DFT results

(001) monoclinic Fe₄Pt₃Pd₂ surface (C2/m, monoclinic), 15.3 Å film | PBEsol | E_vac − EF 4.95 eV
(010) monoclinic CaY₅Se₆ surface (C2/m, monoclinic), 6.0 Å film | PBEsol | E_vac − EF 2.88 eV
(112̄0) trigonal Ni₂AgIn₂ surface (P3m1, trigonal), 8.6 Å film | HSE06 | E_vac − EF 4.28 eV
(001) orthorhombic LaFeSi₂ surface (Cmcm, orthorhombic), 6.0 Å film | HSE12s (remark: doubtful) | E_vac − EF 3.46 eV
TiNi5, (010) film, about 10 Å thick, with Cu for the outermost Ni | r²SCAN | E_vac − EF 4.54 eV
(100) tetragonal ScRuPtSn surface (I4̄m2, tetragonal), 6.4 Å film | HISS | E_vac − EF 4.08 eV
(110) orthorhombic MgScZr₂ surface (Pmm2, orthorhombic), 10.3 Å film | HSE06 | E_vac − EF 3.88 eV
RuZn₃, (100) thin film, about 7 Å thick, with Cd for the outermost Zn | HSE06 (remark: doubtful) | E_vac − EF 4.16 eV
(100) tetragonal Pd₇CuP₂ surface (I4/mmm, tetragonal), 7.8 Å film | r2SCAN+SOC | E_vac − EF 4.67 eV
(101) tetragonal VMo₂B₂ surface (P4/mbm, tetragonal), 5.5 Å film | LDA | E_vac − EF 4.44 eV
(100) tetragonal ordered W₀.₈Mo₀.₂ surface (I4/m, tetragonal), 3.5 Å film | PBEsol | E_vac − EF 4.41 eV
(101̄1) rhombohedral Mg₄Pt₂Ag surface (R3̄m, rhombohedral), 11.5 Å film | r2SCAN+SOC | E_vac − EF 3.50 eV